Calculated properties

| formula | symmetry | case | theory | remark | hole effective mass mh* harmonically averaged over directions [m_0] |
|---|---|---|---|---|---|
| Sr2ZnWO6 | P21/c | +0.75% uniaxial strain along [010] | PBEsol | doubtful | 0.865 |